Simulation summary

Compound	Symmetry	Method	Result
Cs3La2PuTe6	C2/m	r2SCAN+rVV10	magnetization 0.12 T
Ca5FSi3	#140	r²SCAN	magnetization 0.053 T; P(EF) -52 %